DFT results

[r²SCAN+D3(BJ)] C10H8P3O6V in C2: heat of formation = -0.37 eV atom⁻¹
[SevenNet-0 (machine-learned potential)] Mg₄RuCu₃ in P4/mmm, no. 123: heat of formation = -0.08 eV atom⁻¹
[AM05] Pt₂Mg₃ in P3̄m1, no. 164: average volume per atom = 18.3 Å3/atom
[rVV10] C₆H₁₂O₆Re₂S₂ in P1̄, no. 2, under 2 GPa pressure (remark: doubtful): hole effective mass (harmonic mean over directions) = 5.487 m_0
[LDA] VPt₂S₂Se₄ in P3̄m1, no. 164, spin polarization neglected: theoretical electronic band gap = 0.00 eV
[PBEsol] Mg₆SeS₂Te₃ in P31m, no. 157, -0.5% (0001) biaxial strain (remark: doubtful): hole effective mass (harmonic mean over directions) = 0.458 m_0
[PBEsol] L10 AuCu in P4/mmm, +0.8% uniaxial strain along [110] (remark: doubtful): Fermi velocity averaged over the Fermi surface = 9.261 10⁵ m/s
[LDA] La4HfZrO10 in Amm2 (remark: doubtful: it includes the strain energy of another functional's geometry): heat of formation = -3.74 eV atom⁻¹
[LDA] ReNi₅Al in P4/mmm, no. 123: D(E) averaged from about 0.4 eV below to about 0.4 eV above EF = 0.882 states/eV per atom
[vdW-DF-C09] SnZn₄Se₅ in I4/mmm, no. 139, under 5 GPa pressure: D(E) averaged from about 0.2 eV below to about 0.2 eV above EF = 0.181 states/eV per atom
[PBEsol] V₄CrIr₅ in P4/mmm, no. 123: heat of formation = -0.44 eV atom⁻¹
[TASK] SrCaFe₂O₄ in I4/mmm, no. 139: net magnetization = 0.97 μB per atom
[PBEsol] Mn4FeRu3Ni4Ga4 in P-43m, -0.75% uniaxial strain along [111]: theoretical electronic band gap = 0.00 eV
[r2SCAN] Mn₃Al₂Ge in Cmmm, no. 65: heat of formation = -0.23 eV atom⁻¹
[SevenNet-0 (machine-learned potential)] Cs₅AuAsP in R3̄m, no. 166, R3̄m atomic arrangement with 100% mixed pairs: bulk modulus B = 16 GPa
[PBEsol] YIn₅AlN₇ in R3m, no. 160: average volume per atom = 12.2 Å3/atom